When antiperovskite PtMn3N (Pm-3m) is calculated with HSE06 hybrid DFT (remark: not the ground state), the formation energy is -0.50 eV per atom.
When BaSe3 (Aea2) is calculated with r2SCAN meta-GGA, the hole mass (harmonic mean over directions) is 0.675 m_e and the highest zone-centre vibration of the computed cell is 262.2 cm⁻¹.
We ran r2SCAN meta-GGA on Al2InScN4 (P-4m2) (+2.4% biaxial strain in the (100) plane) and found that its volume is 13.0 Å³ per atom.
We ran r2SCAN+rVV10 on h-BN (P63/mmc) (-2.4% biaxial strain in the (0001) plane) and found that its energy relative to the unstrained cell is 38.67 meV/atom and its mean in-plane stress, positive in tension is -30.67 GPa.